compound & symmetry & method & result \\
\hline
BaMn3O4 & Pmn21 & r2SCAN+U & noncollinear stabilization energy relative to the most stable collinear configuration 3.7 meV per magnetic atom; energy lowering due to spin noncollinearity with the structure frozen 3.1 meV per magnetic atom; stabilisation energy of non-coplanar magnetic order with respect to the lowest-energy planar or collinear order 0.0 meV per magnetic atom; stabilization energy of the most stable spin configuration found, collinear or not, relative to the trial's own configuration 3.7 meV per magnetic atom; energy gain of the most stable spin configuration, collinear or otherwise, over ferromagnetic alignment 108 meV per magnetic atom \\
CuGeO3 & P2/m & r2SCAN meta-GGA & noncollinear stabilization energy relative to the most stable collinear configuration 0.0 meV per magnetic atom; energy lowering due to spin noncollinearity with the structure frozen 0.0 meV per magnetic atom; stabilisation energy of non-coplanar magnetic order with respect to the lowest-energy planar or collinear order 0.0 meV per magnetic atom; stabilization energy of the most stable spin configuration found, collinear or not, relative to the trial's own configuration 0.0 meV per magnetic atom; net magnetic moment per magnetic atom with unconstrained spin directions 0.00 μ_B; net magnetization μ₀M with unconstrained spin directions 0.00 T \\